Simulation summary

Formula & Space group & System & Functional & Calculated energy gap [eV] \\
\hline
Rb$_{2}$S (rubidium sulphide) & Fm-3m & lattice fixed to that of K$_{2}$S & DFT-PBEsol & 2.28 \\